Crystal; Space group; System; Theory; Remark; Result
β-Si3N4; P63/m; interstitial O, charge +1, C1 symmetry, local vibrational mode: the only one, mainly a stretch of N-O; PBEsol at r²SCAN's lattice; -; wave number within the harmonic approximation 1246 1/cm
perovskite-type LaInO3; -; space group Pnma, unstressed, pseudo-cubic axes ordered a ≤ b ≤ c, fixed-strain monodomain response at 0 K; r²SCAN+rVV10 with PBEsol's Born charges and ε∞; -; "static relative permittivity along the a axis 27.2; εb(0) 23.1; static dielectric constant along c 23.1"
rearranged form of amorphous InGaZnO4 with OH, after replacing 6.9 OH per nm² by Br; -; removal of one surface atom as ZnBr2(g), 1.16 nm² cell; RPBE//r²SCAN+rVV10; "not checked against measurements; a rebuilt layer, which a real surface needn't reach; an upper bound; one patch of a glass that a learned potential made"; energy required for removal at the least strongly held site found, any ligands being taken from the surface 0.42 eV
M-phase (P21/c) Hf0.5Zr0.5O2 (111) film with 5 layers of metal ions and vacuum on both sides; -; alternating Hf and Zr planes, 1 O per surface per 49 Å² cell replaced by 2 Cl each; PBEsol on r²SCAN+rVV10 geometries; not checked against measurements; "surface energy per unit area (mean of both faces, relative to the crystal and free HCl and H2O at 0 K) 0.9 J m⁻²; relative energy ΔE with the bulk m-phase (P21/c) and isolated HCl and H2O at 0 K as reference states 264.4 meV per cation; substitution energy per O replaced with 2 Cl, relative to the clean slab, with HCl as reactant and H2O as by-product (negative if exothermic) -1.451 eV; unsigned vacuum potential jump ΔV_vac between opposite faces 0.01 eV"